[r2SCAN] monoclinic Tl3In2I5 (C2/m, no. 12), neutral I vacancy (V_I) (next to 1 In and 5 Tl), vs. pure elements, 30 atoms/cell (remark: doubtful): ΔE_f = 2.98 eV